Simulation summary

We ran r²SCAN+rVV10 on Hf3Ta6Ge2C7 (space group P3m1) and found that its net magnetic moment is 0.0 μB/atom.

We ran r2SCAN meta-GGA on a (011)-oriented surface of Al2Ge2O7 (space group P-1) and found that its surface energy is 1.4 J/m2.

We ran HSE06 hybrid DFT on AsP2 (space group Cmc21) and found that its calculated band gap is 1.2 eV.

When Ba2In2Se5 (space group C2/c) is calculated with r²SCAN+rVV10, the density is 5.33 g/cm³ and the cohesive energy is 4.06 eV/atom.

When a (130)-oriented surface of Sc2Fe2RuAl (space group Cmcm) is calculated with r2SCAN meta-GGA, the surface energy is 2.0 J/m2.

We ran r²SCAN+rVV10 on SrCaBi6 (space group Fm-3m) and found that its density is 9.29 g/cm³, its cohesive energy is 2.89 eV/atom and its states at Fermi level is 0.43 per eV per atom.

We ran r²SCAN+U on NaFeAs2O7 (space group C2) (element: O) and found that its energy of a vacancy of O in a face is 0.87 eV.

We ran G0W0 with spin-orbit coupling on Zr2VW2ReO16 (space group P1) and found that its calculated band gap is 4.0 eV.

We ran r2SCAN meta-GGA on Li12Ag36Po5Te2 (space group P-3) and found that its density is 7.60 g/cm³, its energy above competing phases is 27 meV/atom, its cohesive energy is 2.83 eV/atom and its states at Fermi level is 0.18 per eV per atom.

We ran r2SCAN meta-GGA on Ti2V3CrB2C4 (space group Pmmn) and found that its formation energy is -0.7 eV/atom.

We ran r2SCAN meta-GGA on CeTh7O16 (space group R-3m) and found that its electronic permittivity is 4.80, its lowest optical vibration at Γ is 41 cm⁻¹ and its highest vibration at Γ, with the longitudinal shift is 574 cm⁻¹.

We ran r2SCAN meta-GGA on Lu3Ni7B2 (space group P63/mmc) and found that its density is 10.54 g/cm³, its energy above competing phases is -29 meV/atom, its cohesive energy is 5.37 eV/atom and its states at Fermi level is 0.45 per eV per atom.

When CaO (Fm-3m) is measured, the electron affinity is 1 eV. We ran HSE06, as a correction to r²SCAN+rVV10 on a (100)-oriented surface of CaO (calcium oxide) (against: Si) and found that its ionisation energy by HSE06 is 4.98 eV and its electron affinity by HSE06 is -0.33 eV.

When Zn2AlSbTe2 (space group Cc) is calculated with r²SCAN+rVV10, the density is 5.19 g/cm³, the energy above competing phases is 17 meV/atom and the cohesive energy is 2.90 eV/atom.

When a (101)-oriented surface of NiZnSi (space group P4/nmm) is calculated with learned potential, on a structure that it relaxed and DFT didn't, the adsorption energy of H by a learned potential, on a structure that it relaxed and DFT didn't is 0.14 eV, the adsorption energy of CO by a learned potential, on a structure that it relaxed and DFT didn't is -1.11 eV and the adsorption energy of H less that of CO by a learned potential, on a structure that it relaxed and DFT didn't is 1.25 eV.

When ThNi2Ir3 (space group P6/mmm) is calculated with r2SCAN meta-GGA, the volume is 16 Å³/atom.